Crystal  Symmetry  Method  Remark  Energy of mixing from CaAlSiO4F and SrAlSiO4F in the C2/c structure [meV/atom]
SrCaAl2Si2O8F2  C2  LDA  doubtful: it includes the strain energy of another functional's geometry  0.707